Q: What does DD-PBE0 on HSE06 geometries give for a substitutional Ge impurity paired with a substitutional Be impurity in cubic diamond (carbon) (spin-1/2 defect with charge -1 in a roughly C_3v configuration)?
A: The integrated spin density summed over all Be sites is 0.21 electrons, the integrated spin density summed over all C sites is 0.53 electrons and the integrated spin density summed over all Ge sites is 0.27 electrons.

Q: What does r²SCAN on HSE06 geometries give for Be on Ga's site in β-Ga2O3 [C2/m] (charge +1, spin 1, on the Ga site with 4 O at a mean 1.84 Å, about C1 symmetry) (remark: a lower, rearranged state exists)?
A: The integrated spin density summed over all Be sites is -0.02 electrons, the integrated spin density summed over all Ga sites is -0.04 electrons and the integrated spin density summed over all O sites is 2.06 electrons.